| crystal | symmetry | system | method | cell volume per atom [Å³/atom] |
|---|---|---|---|---|
| In2AlAs2Sb | I-4m2, #119 | at 1.5 GPa | mBEEF | 28 |
| actinium lutetium oxide (Ac3LuO6) | Cm, #8 | - | DFT-PBEsol | 17 |